Simulation summary

Formula  Space group  Theory  Remark  Result
Ga2YN3  P3m1  PBEsol  doubtful: the cell is unstable against strain in DFT  c11 231.0 GPa; c12 98.96 GPa; c13 83.93 GPa; c33 316.9 GPa; c44 -27.30 GPa
NbRu2Ta  Fm-3m  LDA  doubtful: the cell is unstable against strain in DFT  c11 159.6 GPa; c12 334.0 GPa; c44 79.72 GPa
NaAsCO  R3m  SevenNet-l3i5 (machine-learned potential)  doubtful: the cell is unstable against strain in DFT  c11 6.43 GPa; c12 5.71 GPa; c13 7.17 GPa; c33 24.33 GPa; c44 1.06 GPa
calcium digermanide (CaGe2)  I4/mmm  r2SCAN  doubtful: the cell is unstable against strain in DFT  c11 52.03 GPa; c12 20.43 GPa; c13 5.36 GPa; c33 155.7 GPa; c44 -16.01 GPa